DFT results

## monoclinic ordered CdS0.25Se0.25Te0.5 in Cm
PBEsol results
volume per atom: 30.2 Å3/atom